Zr2N2Se in P6_3/mmc by r2SCAN (remark: without LO-TO splitting) => highest zone-center phonon frequency 647 cm-1
Rb2TiBr4I2 in C2/m by PET-OMat-S (machine-learned potential) (remark: without LO-TO splitting) => highest zone-center phonon frequency 249 cm-1
K2CaPbO4 in P2/m by HISS+SOC (remark: without LO-TO splitting) => highest zone-center phonon frequency 525 cm-1
MgHgZn2Te4 in P-4m2 by PBEsol (remark: without LO-TO splitting) => highest zone-center phonon frequency 280 cm-1
In3BN2P2 in P-4m2 by r2SCAN (remark: without LO-TO splitting) => highest zone-center phonon frequency 645 cm-1
Mn2CdZnO4 in I-42m, constrained to the Mg2CdZnO4 lattice by r2SCAN (remark: without LO-TO splitting) => highest zone-center phonon frequency 553 cm-1
YCu4Zn2 in I4/mmm, (001) biaxial strain, ε = +0.75% by HSE06 (remark: without LO-TO splitting) => highest zone-center phonon frequency 257 cm-1
Ag3VS2Se2 in Cmm2, constrained to the Na3VS2Se2 lattice by r2SCAN (remark: without LO-TO splitting) => highest zone-center phonon frequency 448 cm-1
Sb2Al3P5 in I-4m2, under an applied pressure of 3 GPa by LDA (remark: without LO-TO splitting) => highest zone-center phonon frequency 476 cm-1
Ti3Pt3PbSi2 in Imm2 by PET-OMat-S (machine-learned potential) (remark: without LO-TO splitting) => highest zone-center phonon frequency 341 cm-1
Cd4HgS3Te2 in R3m, strained +4.5% in shear between [11-20] and [1-100] by Stillinger-Weber (force field) (remark: without LO-TO splitting) => highest zone-center phonon frequency 355 cm-1
LiCdCl3 in Pm-3m by PBEsol (remark: without LO-TO splitting) => highest zone-center phonon frequency 273 cm-1
full-Heusler Co2FeAl, uniaxial strain ∥ [111]: -0.75% by SevenNet-0 (machine-learned potential) (remark: without LO-TO splitting) => highest zone-center phonon frequency 320 cm-1
Ga3AlPBi3 in Pmm2 by PBEsol (remark: without LO-TO splitting) => highest zone-center phonon frequency 344 cm-1
LiNb3O8 in C2/c by MACE-MPA-0 (machine-learned potential) (remark: without LO-TO splitting) => highest zone-center phonon frequency 838 cm-1
SrInFeF6 in P3m1, constrained to the BaInFeF6 lattice by SevenNet-0 (machine-learned potential) (remark: without LO-TO splitting) => highest zone-center phonon frequency 440 cm-1